First-principles data

With DD-PBE0 on HSE06 geometries, we obtain for O on C's site in 3C-SiC (F-43m) (3C polytype, charge +1, spin 1/2, about Td symmetry, nucleus: C with 4 Si at 1.88 to 1.89 Å, 3.59 Å from the atom with the most spin, mean of 6 alike) (remark: the cell is far too small for this state) a ¹³C Fermi contact term a of 17.3 MHz, a ¹³C anisotropic hyperfine parameter b (A∥ = a + 2b) of -0.03 MHz and a Voronoi atomic spin population ρ of 0.003 electrons.
With r²SCAN on HSE06 geometries, we obtain for a Si-for-N substitution in AlN (charge 0, spin 1/2, about C1 symmetry, nucleus: Al with 3 N at 1.86 to 1.89 Å and 1 Si at 2.27 Å, 2.27 Å from the atom with the most spin) (remark: the isotropic part lacks core polarization) a ²⁷Al Fermi contact coupling A_iso of 105 MHz and a ²⁷Al dipolar hyperfine coupling b (A∥ = a_iso + 2b) of 17.6 MHz.
With harmonic transition-state theory on RPBE//rev-vdW-DF2, we obtain for cyclo[C(CH2CH3)CH2CH2CH2CH2CH2]* → cyclo[C(CH2CH3)CH2CH2CH2CH2CH]* + H* on Mo(111) a decadic logarithm of the forward rate coefficient in s⁻¹ at 200 °C of 9.3, a decadic logarithm of the forward rate coefficient in s⁻¹ at 300 °C of 9.9, a decadic logarithm of the forward rate coefficient in s⁻¹ at 400 °C of 10.3 and a log10 of the site-normalized backward rate constant in s⁻¹ at unit coverages, 300 °C of 6.6.
Calculations on the self-trapped-hole peroxide state (q = +2) in low-density amorphous InGaZnO4 (ρ = 4.75 g/cm³) (on atoms within a few Å of an O site at the top of the valence band, originally bonded to Ga at 1.85 Å, Zn at 1.99 Å, In at 2.07 Å, Fermi level at the conduction band minimum, against the perfect film) with r²SCAN (remark: a learned potential made the glass; not checked against measurements, and a related check on crystals missed; one site in one model; the holes would rather be in the valence band) yield an energy required to form the defect in charge state +2 of 3.41 eV.
Calculations on benzaldehyde adsorbed on amorphous Al2O3 with 7.2 OH/nm² (1.11 nm² cell) with transition-state theory on HSE06-D3(BJ)//r²SCAN+rVV10 (remark: not checked against measurements; one patch of a glass that a learned potential made; the slab has a lower form) yield an Arrhenius activation energy of molecular desorption at 250 °C of 1.08 eV, a lg(k_des/s⁻¹), molecular desorption, T = 150 °C of 4.9, a lg(k_des/s⁻¹), molecular desorption, T = 250 °C of 7.4, a lg(k_des/s⁻¹), molecular desorption, T = 350 °C of 9.1 and a lg(k_des/s⁻¹), molecular desorption, T = 450 °C of 10.2.
Calculations on TaCl3(ads) on Al3Ta(110) with Al termination with rev-vdW-DF2 (remark: this method missed its lab check) yield an adsorption energy, with more negative values meaning stronger binding of -3.96 eV and a formation energy with Ta(s), HCl(g) and H2(g) as reference states of -3.87 eV.
Calculations on In on Zn's site in wurtzite ZnO (P63mc) (charge +1) with HSE06 yield a smallest eigenvalue of the on-site force-constant matrix of In of 17.6 eV/Å², an In self-force constant in the principal direction of intermediate stiffness of 20.3 eV/Å² and an on-site IFC of In (stiffest axis) of 20.3 eV/Å².
Calculations on bis(ethylcyclopentadienyl)ruthenium adsorbed on a full inhibitor layer of C6H6 (bound by C6H6 → C6H6*; 2.5 per nm²), less one molecule per cell, on clean Ru(0001) (1.57 nm² cell) with transition-state theory on optB88-vdW//r²SCAN+rVV10 (remark: not checked against measurements; with estimated vibrations) yield an Arrhenius activation energy of molecular desorption at 250 °C of 0.90 eV, a lg(k_des/s⁻¹), molecular desorption, T = 150 °C of 7.5, a lg(k_des/s⁻¹), molecular desorption, T = 250 °C of 9.5 and a lg(k_des/s⁻¹), molecular desorption, T = 350 °C of 10.9.
Calculations on MgO (Fm-3m) (in tension along [111], other stresses relaxed) with r²SCAN (remark: past the first instability in r2SCAN) yield a bond distance r_Mg–O (bond with the largest elongation, ε_tensile = 47.5%) of 2.520 Å and a bond distance r_Mg–O (bond with the largest elongation, ε_tensile = 50%) of 2.546 Å.
Calculations on a loss peak (mostly the O-H stretch of hydrogen-bonded OH bonded to Si) in the infrared difference spectrum (after less before, reacting groups only, field normal to the surface, 20 cm-1 line width) of the step O-H* + (O)2HfCl2* → (O)3HfCl* + HCl (earlier: HfCl4 binds at O-H and loses Cl as HCl, then the grafted group loses Cl as HCl to another O-H) on amorphous SiO2 with 4.1 OH/nm² (1.5 nm² cell) with r²SCAN+rVV10 (remark: such values missed their lab check in r2SCAN+rVV10; one small patch, and a learned potential made the glass; the product may have lower forms) yield a ν̃_harm of 3611 cm^-1.
Calculations on a surface Si atom (bonded to O and 3 Si; 1.7 Å below the surface's top heavy atom; one of 9 alike) of Si(111)–OH (one Si–OH bond on each surface Si) with r²SCAN+rVV10 (remark: an idealized termination) yield a Si-O bond distance of 1.67 Å and a bond distance R(Si–Si) of 2.35 Å.
With r²SCAN+rVV10, we obtain for Ta(NMe2)5 adsorbed on hydroxylated monoclinic ZrO2(-111), with 4.5 bridging OH per nm² (coverage 0.75 per nm², intact) (remark: at best metastable, as a reacted form is lower in r2SCAN+rVV10; a bond of the surface opens) an E_def(surface) of 0.71 eV, an adsorbate strain energy (distortion/interaction analysis) of 0.79 eV, an interaction energy between the distorted adsorbate and distorted surface of -2.97 eV and an Ec^nl contribution to E_ads of -0.88 eV.
With RPBE, we obtain for Al at the coincidence interface of Mo(110) with Si-terminated 3C-SiC(111) (one solute atom per 0.84 nm², matched at 6:5 surface cells, rotated by 19.5°, SiC strained by 2.3% and 0.2%) (remark: the same calculation in r2SCAN missed its lab check; an idealized interface, with no sites tried inside the SiC; includes a transfer of charge that parted faces wouldn't have) a Δ(2γ_int) per solute atom in the Rice-Wang model, solute on the SiC fracture surface (negative = embrittling) of -0.94 eV.
Calculations on an In atom (bonded to 5 O; 3.81 Å from the defect) at interstitial H (charge +1; as a hydroxyl; nearest metals Zn at 2.5 Å, In at 2.6 Å, Zn at 2.6 Å, Zn at 2.6 Å and Zn at 2.6 Å) in amorphous In-Zn-O with In:Zn = 1:3 with HSE06 on r²SCAN geometries (remark: such values missed their lab check, which had only other elements; a learned potential made the glass) yield a ¹¹⁵In NMR quadrupolar coupling parameter C_Q of 130 MHz.
With rev-vdW-DF2, we obtain for Al(acac)(CH3) fragment (acac = acetylacetonate) on the Al/Sc-terminated Al3Sc(111) surface (acac: acetylacetonate) (remark: this method missed its lab check; some starts fell apart, so it may be short-lived) a ΔE_form (ref. Al(s), CH4(g), H2O(g), H2(g)) of 2.84 eV.
With ωB97M-V/SMD//B3LYP-D4 with no outer waters, we obtain for the [In(CH5N)(H2O)5]3+ cation in aqueous media (octahedral, singlet, ligand bound by 1 amine N; ligand, in any protonation state: methylamine) an In–N(amine) Wiberg bond index of 0.43, a smallest WBI between In and a coordinated water molecule of 0.31 and a highest WBI among the In–H2O bonds of 0.32.
With ωB97M-V//ωB97X-D3(BJ), we obtain for the gas-phase ion-pair formation e⁻ + AsH(CF3) → AsH⁺ + CF3⁻ + e⁻ (remark: not checked against measurements) a thermochemical threshold at 0 K of 10.17 eV.
With HSE06 on r²SCAN geometries, we obtain for a Ga atom (neighbours O at 1.83, 1.84, 1.86 and 1.88 Å; nearest metal Zn at 3.03 Å; 4.47 Å from the defect) at an O vacancy (charge +1; the missing O was bonded to 2 Ga and 1 Zn; nearest metals Ga at 1.6 Å, Zn at 2.0 Å, Ga at 2.5 Å, Zn at 2.9 Å and Ga at 3.1 Å) in amorphous Ga-Zn-O with Ga:Zn = 2:1 (remark: a learned potential made the glass; this form is never the stable one in HSE06) a site-projected s spin magnetisation (PAW sphere) of 0.004 electrons, a spin-up minus spin-down p occupancy of the atom's PAW sphere of 0.004 electrons and an on-site d spin population (PAW sphere) of 0.001 electrons.
With transition-state theory on optB88-vdW//r²SCAN+rVV10, we obtain for (cyclopentadienyl)tris(dimethylamido)hafnium adsorbed on a full inhibitor layer of iodoethane (bound by EtI → C2H5* + I*; 1.7 per nm²), less one molecule per cell, on amorphous HfO2 with 6.7 OH/nm² (1.19 nm² cell) (remark: not checked against measurements; one patch of a glass that a learned potential made; with estimated vibrations) an Arrhenius activation energy of molecular desorption at 250 °C of 1.44 eV, a lg(k_des/s⁻¹), molecular desorption, T = 150 °C of 1.9, a lg(k_des/s⁻¹), molecular desorption, T = 250 °C of 5.2 and a lg(k_des/s⁻¹), molecular desorption, T = 350 °C of 7.5.
With HSE06, we obtain for V_O near the a-HfO2/a-InGaZnO4 interface (2.7 Å into the amorphous InGaZnO4 from interface 1, at a site bonded to 1 Ga + 1 In + 1 Zn) (remark: one site in one model) a total spin moment in charge state +2 of 0.00 Bohr magnetons and a shortest Zn-In distance across the vacancy in charge state +2 of 3.25 Å.
With r²SCAN-D4//ωB97X-D3(BJ), we obtain for the gas-phase dissociative electron attachment e⁻ + SiF3(NHMe) → SiF2(NHMe) + F⁻ (remark: not checked against measurements) a thermochemical threshold at 0 K of 3.54 eV.
With LAK on r²SCAN geometries, we obtain for an O atom (bonded to 3 In; 2.90 Å from the defect) at an O vacancy (charge +2; the missing O was bonded to 1 In, 1 Ga and 1 Zn; nearest metals Zn at 2.2 Å, In at 2.2 Å, Ga at 2.3 Å, Zn at 3.3 Å and In at 3.4 Å) in amorphous InGaZnO_x (In/Ga/Zn molar ratio 4/2/3) (remark: such values missed their lab check; a learned potential made the glass; the sign means little, as η is near 1) a nuclear quadrupole coupling constant C_Q of ¹⁷O of 4.54 MHz.
Calculations on a C atom (bonded to 3 H and C; one of 2 alike) of gaseous diethoxy(methyl)silane (SiHMe(OEt)2) (isolated molecule) with RPBE ΔSCF on r²SCAN+rVV10 geometries yield a C 1s BE (vs. E_vac, one-point calibration to experiment) of 290.58 eV and a C 1s chemical shift referenced to the carbon atom bonded to 4 H in the free CH4 molecule of -0.26 eV.
Calculations on the gas-phase reaction B(NEt2)3 + H2O → B(NEt2)2(OH) + HNEt2 with CCSD(T)//PBE0-D3(BJ) (remark: not checked against measurements; the barrier from the reactants' complex may be much higher) yield a ΔH^‡ at 298 K for one step, referenced to isolated reactants of 105.1 kJ/mol.
With LAK on r²SCAN geometries, we obtain for an In atom (bonded to 5 O at 2.09 to 2.15 Å) in In2O3 (amorphous) (defect-free, quenched sample 2) (remark: such values missed their lab check, which had only other elements; a learned potential made the glass) a ¹¹⁵In NMR quadrupolar coupling parameter C_Q of 255 MHz.
Calculations on a Cr-for-Cd substitution in wurtzite CdS with r²SCAN+rVV10 with HSE06 band edges (remark: less sure for a partly filled d or f shell; this method missed its lab check) yield a transition level ε(+2/+1) measured from the VBM of 0.39 eV, a transition level ε(+2/+1) measured down from the CBM of 1.84 eV, a transition level ε(+1/0) measured from the VBM of 1.16 eV and a transition level ε(+1/0) measured down from the CBM of 1.07 eV. In experiments on CdS (P63mc), the defect level below the conduction band is 1.5 eV (for Cr, donor, ionization of Cr2+, approximate), the defect level below the conduction band is 1.5 eV (for Cr, donor, Cr2+(d4), approximate value) and the defect level above the valence band is 1.47 eV (for Cr, donor (0/+), substitutional on cation site).
Calculations on bis(cyclopentadienyl)dihydridomolybdenum adsorbed on amorphous WO3 with 4.1 OH per nm² (a model of tungsten's native oxide) (1.46 nm² cell, gas at 10 Pa) with transition-state theory on HSE06-D3(BJ)//r²SCAN+rVV10 (remark: not checked against measurements; one patch of a glass that a learned potential made) yield a log10(θ) at adsorption-desorption equilibrium for the intact molecule, 250 °C, reactions ignored of -1.6.
Calculations on vacancy-compensated Y-doped ZrO2 (monoclinic, P21/c) with 12.5% Y on cation sites and 3.12% vacancies on O sites (stress-free, one quasi-random Zr28Y4O62 cell) with r²SCAN+rVV10 (remark: not checked against measurements) yield a bulk modulus (Voigt–Reuss–Hill average) of 181 GPa and a GH of 85 GPa.
With r²SCAN+rVV10//rev-vdW-DF2, we obtain for the reaction Mo(PF3)6(g) + Si2Cl6(g) + 3 H2(g) → MoSi2(s) + 6 PF3(g) + 6 HCl(g) (remark: this method missed its lab check, putting depositions too far uphill) a reaction energy without zero-point or thermal corrections of 7.45 eV, a free energy of reaction, ΔGr, at 200 °C and a partial pressure of 1 bar for each gas of 1.64 eV, a free energy of reaction, ΔGr, at 300 °C and a partial pressure of 1 bar for each gas of 0.53 eV and a free energy of reaction, ΔGr, at 400 °C and a partial pressure of 1 bar for each gas of -0.56 eV.
Calculations on an isolated pair of neutral Li and Cs atoms (lowest electronic state found, spin-unrestricted) with scalar-relativistic r²SCAN yield a ⟨S²⟩ at 0.8 Å of 2.01, a ⟨S²⟩ at 0.9 Å of 2.01, a ⟨S²⟩ at 1 Å of 2.01, a ⟨S²⟩ at 1.1 Å of 2.00, a ⟨S²⟩ at 1.2 Å of 2.00 and a ⟨S²⟩ at 1.3 Å of 2.00.
Calculations on an O atom (bonded to 2 In and 2 Zn; 3.29 Å from the defect) at an O vacancy (charge 0; the missing O was bonded to 3 In; nearest metals In at 1.5 Å, In at 1.9 Å, In at 2.9 Å, In at 3.5 Å and In at 3.7 Å) in amorphous InGaZnO_x (In/Ga/Zn molar ratio 4/1/1) with LAK on r²SCAN geometries (remark: such values missed their lab check; a learned potential made the glass; the structure isn't a minimum in HSE06) yield a nuclear quadrupole coupling constant C_Q of ¹⁷O of 1.26 MHz.
Calculations on V_O near the a-ZrO2/a-Al2O3 interface (3.0 Å into the amorphous Al2O3 from interface 1, at a site bonded to 3 Al) with HSE06 (remark: one site in one model; this method missed its lab check) yield a Fermi contact coupling of 27Al at the atom carrying the most spin, charge state +1 of 905.3 MHz.